| formula | space group | functional | result |
|---|---|---|---|
| BaPuO2(TeO3)2 | C2/m | r²SCAN+rVV10 | hole mass within layers 13 m_e; hole density of states mass 12 m_e; effective density of valence states at 300 K 9.9e+20 per cm³; distance to the next valence band of its spin 0.18 eV; distance to the valence top of the other spin 0.31 eV |
| Sc2Mg2Cu2AgZn | P-4m2 | DFT-r2SCAN | colour CIELAB (L*) 74; colour CIELAB (a*) 6; colour CIELAB (b*) 9; colour CIELAB (C*) 11 |
| Sr₂Pd₂Al | No. 43 | DFT-r2SCAN | nearest neighbours (Pd–Al) 2.54 Å; nearest neighbours (Sr–Pd) 3.16 Å |
| RbNpSn₂Br₈ | No. 10 | r²SCAN+U | sizes of spin moments (with spin-orbit coupling, Np) 3.65 μB; net spin moment (with spin-orbit coupling) 3.88 μB per formula unit |